First-principles data

InGaS3 (C2/m), (001) surface, 21.0 Å film by DFT (PBEsol) → surface energy 0.70 J/m2
L1₁-ordered CuPt, (10-10)-oriented surface, 3.9 Å thick by DFT (PBE) → surface energy 1.74 J/m2
Ge2SnTe3 (Cm), (010)-oriented surface, 6.5 Å thick by DFT (r2SCAN) (remark: doubtful: it includes the strain energy of another functional's geometry) → surface energy 0.34 J/m2
YMnSi (P4/nmm), (100) surface, 3.9 Å film by DFT (PBEsol) → surface energy 1.79 J/m2
TiV4Si3 (I4/mcm), (101) surface, 6.3 Å film by DFT-LDA (remark: doubtful: it includes the strain energy of another functional's geometry) → surface energy 2.49 J/m2
Sc2SnO5 (Cmcm), (001) surface, 5.2 Å film by DFT-LDA (remark: doubtful: it includes the strain energy of another functional's geometry) → surface energy 1.68 J/m2
In3Ga2Sb5 (C2), (100) surface, 5.0 Å film by DFT (PBE) (remark: doubtful: it includes the strain energy of another functional's geometry) → surface energy 0.51 J/m2
O7Sc2SiTi (Cm), (010)-oriented surface, 4.3 Å thick by DFT (PBE) (remark: doubtful: it includes the strain energy of another functional's geometry) → surface energy 1.30 J/m2
NiSi2 (Fm-3m), (110)-oriented surface, 5.8 Å thick by DFT (r2SCAN) (remark: doubtful: it includes the strain energy of another functional's geometry) → surface energy 1.47 J/m2
Li (Fm-3m), (001)-oriented surface, 15.1 Å thick by PET-OMat-S (machine-learned potential) → surface energy 0.44 J/m2
CsI (Fm-3m), (110)-oriented surface, 16.7 Å thick by DFT (PBE) → surface energy 0.14 J/m2
Co2Fe (Cmcm), (001)-oriented surface, 10.2 Å thick by DFT (PBEsol) → surface energy 2.41 J/m2
MgO3Si (C2/m), (100)-oriented surface, 5.2 Å thick by DFT (PBE) (remark: doubtful: it includes the strain energy of another functional's geometry) → surface energy 0.82 J/m2
IrO2 (P4_2/mnm), (001)-oriented surface, 8.0 Å thick by DFT (PBEsol) (remark: doubtful: it includes the strain energy of another functional's geometry) → surface energy 2.77 J/m2
Al4Pt (I4/m), (110)-oriented surface, 8.8 Å thick by DFT (PBEsol) → surface energy 0.77 J/m2
CGeSi2 (P6_3mc), (10-10)-oriented surface, 8.8 Å thick by PBE+D3(BJ) (remark: doubtful: it includes the strain energy of another functional's geometry) → surface energy 0.77 J/m2